DFT results

When the reaction Hf(N(CH3)2)CpN* + H* → HfCpN* + HN(CH3)2* on Hf/N-terminated HfN(100) is calculated with optB88-vdW//rev-vdW-DF2 (remark: this method puts whole depositions too far uphill), the surface reaction energy ΔE, each adsorbate in its own cell is 1.49 eV.